DFT results

| Crystal | Symmetry | Functional | Remark | Result |
|---|---|---|---|---|
| Bi2InSbS2Te4 | Pm | SevenNet-l3i5+D3(BJ) (machine-learned potential) | - | Hill shear modulus 16.36 GPa; Hill-averaged Young's modulus 42.45 GPa; highest zone-center phonon frequency of the computed cell 183.5 cm^-1; mixing enthalpy with respect to R3m BiSbSTe2 and R3m BiInSTe2 -14.43 meV/atom; Poisson's ratio ν_H in the Hill approximation 0.298 |
| W2Cr5 intermetallic | C2/m | SevenNet-0 (machine-learned potential) | - | Hill shear modulus 24.67 GPa; Hill-averaged Young's modulus 71.35 GPa; Poisson's ratio ν_H in the Hill approximation 0.446; isotropic aggregate V_P 4.709 km s⁻¹; polycrystalline transverse sound velocity 1.471 km s⁻¹; Debye temperature (elastic) 211.8 K |
| PbSiC2 | P3m1 | PET-MAD-S 1.6+D3(BJ) (machine-learned potential) | - | Hill shear modulus 83.99 GPa; Hill-averaged Young's modulus 208.4 GPa; c11 268.1 GPa; c12 79.95 GPa; c13 55.30 GPa; c33 288.8 GPa |
| Cd2SiGeO6 | R-3 | MACE-MPA-0 (machine-learned potential) | - | Hill shear modulus 97.93 GPa; Hill-averaged Young's modulus 252.9 GPa; highest zone-center phonon frequency of the computed cell 733.6 cm^-1; Poisson's ratio ν_H in the Hill approximation 0.291; isotropic aggregate V_P 6.936 km s⁻¹; polycrystalline transverse sound velocity 3.764 km s⁻¹ |
| potassium sodium telluride KNa3Te2 | P-4m2 | DFT (PBE) | - | Hill shear modulus 7.81 GPa; Hill-averaged Young's modulus 20.37 GPa; highest zone-center phonon frequency of the computed cell 178.5 cm^-1; mixing enthalpy with respect to Fm-3m K2Te and Fm-3m Na2Te 28.98 meV/atom; Poisson's ratio ν_H in the Hill approximation 0.303; isotropic aggregate V_P 3.161 km s⁻¹ |
| MoW3Ge4Si4 | I4mm | PET-OMat-S (machine-learned potential) | - | Hill shear modulus 137.6 GPa; Hill-averaged Young's modulus 330.5 GPa; c11 399.8 GPa; c12 52.45 GPa; c13 90.75 GPa; c33 390.9 GPa |
| BaSrF2I2 | P2_1/m | SevenNet-0 (machine-learned potential) | - | Hill shear modulus 6.30 GPa; Hill-averaged Young's modulus 16.79 GPa |
| PdCoOSe | R3m | MACE-MPA-0 (machine-learned potential) | doubtful: it relaxed to a cell whose proportions differ from the given one's by over 8% | Hill shear modulus 12.64 GPa; Hill-averaged Young's modulus 36.15 GPa; c11 79.02 GPa; c12 74.62 GPa; c13 73.81 GPa; c33 244.0 GPa |
| Ru2GaP | P21 | PET-OMAD-S (machine-learned potential) | - | Hill shear modulus 87.95 GPa; Hill-averaged Young's modulus 227.3 GPa; Poisson's ratio ν_H in the Hill approximation 0.292; isotropic aggregate V_P 5.668 km s⁻¹; polycrystalline transverse sound velocity 3.071 km s⁻¹; Debye temperature (elastic) 428.7 K |
| YAl3P2N2 | Cm | MACE-MPA-0 (machine-learned potential) | - | Hill shear modulus 35.72 GPa; Hill-averaged Young's modulus 94.77 GPa; highest zone-center phonon frequency of the computed cell 626.9 cm^-1; mixing enthalpy with respect to Cm YAl3N4 and Cm YAl3P4 11.18 meV/atom; Poisson's ratio ν_H in the Hill approximation 0.327; isotropic aggregate V_P 6.577 km s⁻¹ |
| SnSi3O8 | P2 | rigid-ion Morse (force field) | doubtful: it relaxed to a cell whose proportions differ from the given one's by over 8% | Hill shear modulus 58.19 GPa; Hill-averaged Young's modulus 155.4 GPa; highest zone-center phonon frequency of the computed cell 985.4 cm^-1; Poisson's ratio ν_H in the Hill approximation 0.336; isotropic aggregate V_P 7.006 km s⁻¹; polycrystalline transverse sound velocity 3.484 km s⁻¹ |
| potassium nickel iron arsenide KNiFeAs2 | I-4m2 | MACE-MPA-0 (machine-learned potential) | - | Hill shear modulus 20.04 GPa; Hill-averaged Young's modulus 51.85 GPa; c11 79.87 GPa; c12 32.37 GPa; c13 31.63 GPa; c33 44.24 GPa |